First-principles data

CsCrO3Cl in Pnma by r²SCAN → EFG Vzz (Cs) -1.60 ×10²¹ V/m², (Vxx − Vyy)/Vzz at the Cs site 0.80, modulus of the cesium nuclear quadrupole coupling e²Qq/h 0.132 MHz, highest Cs NQR frequency 0.026 MHz, EFG Vzz (Cr) 6.52 ×10²¹ V/m², (Vxx − Vyy)/Vzz at the Cr site 0.04
Ga2PtY5 in No. 140 by r²SCAN → EFG Vzz (Ga) 2.84 ×10²¹ V/m², (Vxx − Vyy)/Vzz at the Ga site 0.89, modulus of the gallium nuclear quadrupole coupling e²Qq/h 11.7 MHz, highest Ga NQR frequency 6.60 MHz
Rh5V4Sb5 in No. 82 by r²SCAN → EFG Vzz (V) 0.78 ×10²¹ V/m², (Vxx − Vyy)/Vzz at the V site 0.52, modulus of the vanadium nuclear quadrupole coupling e²Qq/h 0.979 MHz, highest V NQR frequency 0.204 MHz
ZnTlCsBr4 in No. 11 by r²SCAN+rVV10 → EFG Vzz (Cs) 3.17 ×10²¹ V/m², (Vxx − Vyy)/Vzz at the Cs site 0.20, modulus of the cesium nuclear quadrupole coupling e²Qq/h 0.263 MHz, highest Cs NQR frequency 0.056 MHz, EFG Vzz (Tl) 7.71 ×10²¹ V/m², (Vxx − Vyy)/Vzz at the Tl site 0.32
CaPuO4 in R-3m by r²SCAN+U → EFG Vzz (Ca) -2.13 ×10²¹ V/m², (Vxx − Vyy)/Vzz at the Ca site 0.09, modulus of the calcium nuclear quadrupole coupling e²Qq/h 2.10 MHz, highest Ca NQR frequency 0.450 MHz
SnSbAs2 in Cm by r²SCAN+rVV10 → EFG Vzz (Sn) -3.32 ×10²¹ V/m², (Vxx − Vyy)/Vzz at the Sn site 0.11, EFG Vzz (Sb) -4.10 ×10²¹ V/m², (Vxx − Vyy)/Vzz at the Sb site 0.07, modulus of the antimony nuclear quadrupole coupling e²Qq/h 53.8 MHz, highest Sb NQR frequency 16.1 MHz
Al2Ag4La3 in No. 12 by r²SCAN → EFG Vzz (Al) 2.11 ×10²¹ V/m², (Vxx − Vyy)/Vzz at the Al site 0.53, modulus of the aluminum nuclear quadrupole coupling e²Qq/h 7.50 MHz, highest Al NQR frequency 2.14 MHz
NbRb2SBr5 in No. 107 by r²SCAN+rVV10 → EFG Vzz (Rb) -1.56 ×10²¹ V/m², (Vxx − Vyy)/Vzz at the Rb site 0.20, modulus of the rubidium nuclear quadrupole coupling e²Qq/h 5.03 MHz, highest Rb NQR frequency 2.53 MHz, EFG Vzz (Nb) -10.2 ×10²¹ V/m², (Vxx − Vyy)/Vzz at the Nb site 0.00
La4SbTe3 in No. 139 by r²SCAN+rVV10 → EFG Vzz (Sb) -2.40 ×10²¹ V/m², (Vxx − Vyy)/Vzz at the Sb site 0.00, modulus of the antimony nuclear quadrupole coupling e²Qq/h 31.5 MHz, highest Sb NQR frequency 9.45 MHz
PtRhLaGe2 in No. 129 by r²SCAN → EFG Vzz (La) 4.06 ×10²¹ V/m², (Vxx − Vyy)/Vzz at the La site 0.00, modulus of the lanthanum nuclear quadrupole coupling e²Qq/h 20.2 MHz, highest La NQR frequency 4.33 MHz, EFG Vzz (Rh) -0.89 ×10²¹ V/m², (Vxx − Vyy)/Vzz at the Rh site 0.00
layered lithium iron dioxide in No. 166 by r²SCAN+U → EFG Vzz (O) -0.78 ×10²¹ V/m², (Vxx − Vyy)/Vzz at the O site 0.00, modulus of the oxygen nuclear quadrupole coupling e²Qq/h 0.481 MHz, highest O NQR frequency 0.144 MHz
Rh2MgBa2 in No. 71 by r²SCAN → EFG Vzz (Ba) -9.75 ×10²¹ V/m², (Vxx − Vyy)/Vzz at the Ba site 0.38, modulus of the barium nuclear quadrupole coupling e²Qq/h 55.6 MHz, highest Ba NQR frequency 28.5 MHz, EFG Vzz (Mg) 2.78 ×10²¹ V/m², (Vxx − Vyy)/Vzz at the Mg site 0.74
C9H5CrNO4 in No. 14 by r²SCAN+rVV10 → EFG Vzz (N) -5.49 ×10²¹ V/m², (Vxx − Vyy)/Vzz at the N site 0.03, modulus of the nitrogen nuclear quadrupole coupling e²Qq/h 2.71 MHz, highest N NQR frequency 2.05 MHz, EFG Vzz (Cr) 4.05 ×10²¹ V/m², (Vxx − Vyy)/Vzz at the Cr site 0.71
PbNaF3 in No. 161 by r²SCAN → EFG Vzz (Na) 0.63 ×10²¹ V/m², (Vxx − Vyy)/Vzz at the Na site 0.00, modulus of the sodium nuclear quadrupole coupling e²Qq/h 1.57 MHz, highest Na NQR frequency 0.787 MHz, EFG Vzz (Pb) -12.7 ×10²¹ V/m², (Vxx − Vyy)/Vzz at the Pb site 0.00
NiTiB in No. 63 by r²SCAN → EFG Vzz (Ti) -0.75 ×10²¹ V/m², (Vxx − Vyy)/Vzz at the Ti site 0.43, modulus of the titanium nuclear quadrupole coupling e²Qq/h 4.48 MHz, highest Ti NQR frequency 0.942 MHz, EFG Vzz (Ni) -4.38 ×10²¹ V/m², (Vxx − Vyy)/Vzz at the Ni site 0.07
TlCs2Cl3 in No. 167 by r²SCAN+rVV10 → EFG Vzz (Cs) -1.08 ×10²¹ V/m², (Vxx − Vyy)/Vzz at the Cs site 0.00, modulus of the cesium nuclear quadrupole coupling e²Qq/h 0.090 MHz, highest Cs NQR frequency 0.019 MHz, EFG Vzz (Tl) -3.44 ×10²¹ V/m², (Vxx − Vyy)/Vzz at the Tl site 0.00
Y2Pd2Al in C2/c by r²SCAN → EFG Vzz (Y) 4.57 ×10²¹ V/m², (Vxx − Vyy)/Vzz at the Y site 0.40, EFG Vzz (Pd) 13.4 ×10²¹ V/m², (Vxx − Vyy)/Vzz at the Pd site 0.29, modulus of the palladium nuclear quadrupole coupling e²Qq/h 213 MHz, highest Pd NQR frequency 63.0 MHz
ZnFeHf2 in No. 123 by r²SCAN → EFG Vzz (Hf) 1.44 ×10²¹ V/m², (Vxx − Vyy)/Vzz at the Hf site 0.00, modulus of the hafnium nuclear quadrupole coupling e²Qq/h 117 MHz, highest Hf NQR frequency 25.1 MHz, EFG Vzz (Fe) 0.77 ×10²¹ V/m², (Vxx − Vyy)/Vzz at the Fe site 0.00
RhBO3 in No. 167 by r²SCAN → EFG Vzz (O) -12.0 ×10²¹ V/m², (Vxx − Vyy)/Vzz at the O site 0.14, modulus of the oxygen nuclear quadrupole coupling e²Qq/h 7.46 MHz, highest O NQR frequency 2.23 MHz
GaHf4PN2 in No. 187 by r²SCAN → EFG Vzz (Ga) -15.5 ×10²¹ V/m², (Vxx − Vyy)/Vzz at the Ga site 0.00, modulus of the gallium nuclear quadrupole coupling e²Qq/h 64.0 MHz, highest Ga NQR frequency 32.0 MHz, EFG Vzz (P) 1.05 ×10²¹ V/m², (Vxx − Vyy)/Vzz at the P site 0.00
CrRh5Cu2 in I4/mmm by r²SCAN → EFG Vzz (Cr) -1.69 ×10²¹ V/m², (Vxx − Vyy)/Vzz at the Cr site 0.00, modulus of the chromium nuclear quadrupole coupling e²Qq/h 6.14 MHz, highest Cr NQR frequency 3.07 MHz, EFG Vzz (Cu) 0.12 ×10²¹ V/m², (Vxx − Vyy)/Vzz at the Cu site 0.00
VAmSiO5 in No. 2 by r²SCAN+U → EFG Vzz (Si) 0.79 ×10²¹ V/m², (Vxx − Vyy)/Vzz at the Si site 0.54
CrCmS3 in No. 62 by r²SCAN → EFG Vzz (Cr) -2.13 ×10²¹ V/m², (Vxx − Vyy)/Vzz at the Cr site 0.64, modulus of the chromium nuclear quadrupole coupling e²Qq/h 7.73 MHz, highest Cr NQR frequency 4.12 MHz
Pd4YLaGe2 in No. 187 by r²SCAN → EFG Vzz (La) -8.73 ×10²¹ V/m², (Vxx − Vyy)/Vzz at the La site 0.00, modulus of the lanthanum nuclear quadrupole coupling e²Qq/h 43.5 MHz, highest La NQR frequency 9.32 MHz, EFG Vzz (Y) -3.46 ×10²¹ V/m², (Vxx − Vyy)/Vzz at the Y site 0.00